First-principles data

Q: What does B2GP-PLYP-D3(BJ)//ωB97X-D3(BJ) give for dissociative attachment (e + BiH → Bi + H⁻, gas phase) (remark: not checked against measurements)?
A: The E_th (thermochemical, 0 K) is 1.61 eV.

Q: What does ωB97M-V//ωB97X-D3(BJ) give for the gas-phase dissociative electron attachment e⁻ + Zr(OMe)4(NH3) → Zr(OMe)3(NH3) + OCH3⁻ (remark: not checked against measurements)?
A: The E_th (thermochemical, 0 K) is 3.35 eV.

Task: estimate the PBE0-D3(BJ)//ωB97X-D3(BJ) result for the gas-phase dissociative ionization e⁻ + Mo(O)Me → MoO + CH3⁺ + 2 e⁻ (remark: not checked against measurements).
Answer: E_th (thermochemical, 0 K) 12.79 eV

Task: estimate the CCSD(T)//ωB97X-D3(BJ) result for the gas-phase dissociative electron attachment e⁻ + AlCl3(NHMe2) → AlCl2(NHMe2) + Cl⁻ (remark: not checked against measurements).
Answer: E_th (thermochemical, 0 K) 1.88 eV

Q: What does CCSD(T)//ωB97X-D3(BJ) give for the gas-phase dissociative ionization e⁻ + C2F5CN → CF3CFCN⁺ + F + 2 e⁻ (parent molecule: pentafluoropropionitrile)?
A: The E_th (thermochemical, 0 K) is 14.82 eV.

Q: What does ωB97M-V//ωB97X-D3(BJ) give for the gas-phase dissociative ionization e⁻ + IMe → C5H7N2 (SMILES [CH2]n1[c-][n+](C)cc1) + H⁺ + 2 e⁻ (parent molecule: 1,3-dimethylimidazol-2-ylidene)?
A: The E_th (thermochemical, 0 K) is 17.49 eV.

Q: What does CCSD(T)//ωB97X-D3(BJ) give for gas-phase negative ion formation via e⁻ + ZrF2(OH) → ZrF(OH)⁻ + F (remark: not checked against measurements)?
A: The E_th (thermochemical, 0 K) is 6.04 eV.

Q: What does ωB97M-V//ωB97X-D3(BJ) give for dissociative electron ionisation of an isolated IrH2F2 molecule giving neutral IrH2F, F⁺ and 2 outgoing electrons (remark: not checked against measurements)?
A: The E_th (thermochemical, 0 K) is 21.56 eV.

Q: What does CCSD(T)//ωB97X-D3(BJ) give for the gas-phase dissociative electron attachment e⁻ + InCl3(OH2) → InCl3⁻ + H2O (remark: not checked against measurements)?
A: The E_th (thermochemical, 0 K) is -1.61 eV.

Q: What does r2SCAN-D4//ωB97X-D3(BJ) give for the gas-phase dissociative ionization e⁻ + CBr2I → CBr2⁺ + I + 2 e⁻ (remark: not checked against measurements)?
A: The E_th (thermochemical, 0 K) is 10.43 eV.

Task: estimate the r2SCAN-D4//ωB97X-D3(BJ) result for the gas-phase dissociative electron attachment e⁻ + GeCl2(NEt2) → GeCl(NEt2) + Cl⁻ (remark: not checked against measurements).
Answer: E_th (thermochemical, 0 K) -1.36 eV

Q: What does ωB97M-V//ωB97X-D3(BJ) give for the gas-phase dissociative ionization e⁻ + MeN=CH2 → H2CN + CH3⁺ + 2 e⁻ (parent molecule: N-methylmethanimine)?
A: The E_th (thermochemical, 0 K) is 12.81 eV.

Task: estimate the B2GP-PLYP-D3(BJ)//ωB97X-D3(BJ) result for the gas-phase ion-pair formation e⁻ + GeH2Et → GeH2⁻ + C2H5⁺ + e⁻ (remark: not checked against measurements).
Answer: E_th (thermochemical, 0 K) 9.09 eV

Task: estimate the r2SCAN-D4//ωB97X-D3(BJ) result for the gas-phase dissociative ionization e⁻ + CuCp(OH) → Cu(OH) + Cp⁺ + 2 e⁻ (remark: not checked against measurements; the double hybrid and the other functionals disagree).
Answer: E_th (thermochemical, 0 K) 10.68 eV

Q: What does ωB97M-V//ωB97X-D3(BJ) give for the gas-phase dissociative ionization e⁻ + RuHF → RuH + F⁺ + 2 e⁻ (remark: not checked against measurements; a ground state's spin is unsure)?
A: The E_th (thermochemical, 0 K) is 21.80 eV.

Q: What does B2GP-PLYP-D3(BJ)//ωB97X-D3(BJ) give for the gas-phase dissociative ionization e⁻ + ReO3F → ReO3 + F⁺ + 2 e⁻ (remark: not checked against measurements)?
A: The E_th (thermochemical, 0 K) is 22.90 eV.